First-principles data

Within r²SCAN+rVV10, InMe3 adsorbed on bare diamond(100), with symmetric dimers (2×1) (coverage 0.99 per nm², reacted: split into InCH3 (on C) and 2 × CH3 (on C), 2 In-C bonds opened) is found to have a net Bader charge on the adsorbate's original atoms of 0.89 e and a vacuum level shift on adsorption of -1.22 eV.
Within r²SCAN+rVV10, the F2/GaN(10-10) adsorption system with a bare substrate (coverage 1.01 per nm², reacted: split into 2 × F (on Ga), 1 F-F bond opened) is found to have a net Bader charge on the adsorbate's original atoms of -1.48 e, a vacuum level shift on adsorption of 1.19 eV and a magnitude of the adsorbate's Hirshfeld spin moment of 0.02 μB.